DFT results

r²SCAN predicts that the (101) facet of Zr3Te [I-4] (terminated by Zr over Zr and Zr) has an E_vac − E_F of 3.30 eV.
r²SCAN gives the (0001) facet of Hf2(CN2)N2 [P-3m1] (terminated by N over Hf) a mean in-plane tensile surface stress of 8.9 N/m.